ordered PrMn2Si1.5Ge0.5 (space group Amm2) by PBEsol+SOC → max. abs. orbital moment on a single atom 1.466 μB
stannite Cu2HgSnSe4 by SevenNet-l3i5+D3(BJ) (machine-learned potential) (remark: without LO-TO splitting) → highest-frequency Γ mode without LO–TO splitting 224 cm⁻¹
CdInSbS (space group R3m) by r2SCAN0 → volume 29.9 Å^3/atom
W2IrPt (space group P4/mmm) by SOGGA (remark: without LO-TO splitting) → highest-frequency Γ mode without LO–TO splitting 189 cm⁻¹
Mn2InSn (space group P4/mmm) by AM05 (remark: not the ground state; doubtful: it includes the strain energy of another functional's geometry) → enthalpy of formation 0.32 eV per atom
NaInP2Se3S3 (space group P1) by r2SCAN+D3(BJ) → effective mass of electrons 0.39 m_0
Sc2FeRuIn2 (space group Amm2), under uniaxial strain of +3.6% in the [100] direction by r2SCAN+rVV10 → strain energy 11.77 meV per atom, longitudinal stress in uniaxial tension (+) or compression (−) 5.983 GPa
HgBeS2 (space group Cm) by DFT-PBEsol → enthalpy of formation -0.60 eV per atom